Computed values

hexagonal boron nitride, antisite boron on the nitrogen sublattice, at the measured lattice, charge +1, spin 1/2, about C1 symmetry, nucleus: B with 2 N at 1.41 to 1.44 Å and 1 B at 1.71 Å, 1.71 Å from the atom with the most spin by r2SCAN on HSE06 geometries (remark: the state is in doubt) → ¹¹B quadrupolar coupling constant C_Q 4.03 MHz, Voronoi atomic spin population ρ 0.127 electrons
4H-carborundum (P6_3mc, no. 186), boron–gallium complex (B(Si)–Ga(Si)), 4H polytype, charge -1, spin 1/2, on the hexagonal site of Si and the hexagonal site of Si, about C1 symmetry, nucleus: B with 4 C at 1.67 to 1.82 Å, part of the defect, 1.67 Å from the atom with the most spin by DFT-HSE06 → ¹¹B quadrupolar coupling constant C_Q 0.71 MHz, asymmetry parameter of the electric-field-gradient (EFG) tensor 0.64, Voronoi atomic spin population ρ 0.002 electrons, s-projected spin magnetization within the atom's PAW sphere -0.004 electrons, integrated p spin density inside the atomic PAW sphere -0.001 electrons
wurtzite gallium(III) nitride, boron–gallium complex (B(Ga)–Ga(i)), charge 0, spin 1/2, about Cs symmetry, nucleus: B with 1 N at 1.32 Å and 2 Ga at 2.00 to 2.02 Å, part of the defect, 1.32 Å from the atom with the most spin by r2SCAN on HSE06 geometries → ¹¹B quadrupolar coupling constant C_Q 4.62 MHz, Voronoi atomic spin population ρ 0.198 electrons